Simulation summary

According to HISS, the (110) surface plane of titanium molybdenum antimonide Ti2MoSb (P4/mmm) (12.0 Å thick layer) has a work function of 4.36 eV.
According to r2SCAN, a film with its surfaces parallel to the (010) planes of intermetallic Mg2Zn3Al2 (film thickness ~10 Å, plane indexed on the ordered lattice, Hg replacing the outermost Mg atoms) has a work function of 4.48 eV.
At the optB88-vdW level, the (010) surface of Pd2B (Pnnm) (12.7 Å film) shows a work function of 4.62 eV.
According to r²SCAN+SOC, the (101) surface of Ta5Rh4Pd (P4/mmm) (11.2 Å film) has a work function of 4.11 eV.